Simulation summary

RhNi2Al3 (P-3m1) was studied in DFT-PBEsol (remark: without LO-TO splitting), where its ω$_{max}$(Γ) equals 353 cm-1.

Within PET-OMAD-S (machine-learned potential), B19 PtMo (remark: without LO-TO splitting) is found to have an ω$_{max}$(Γ) of 220 cm-1.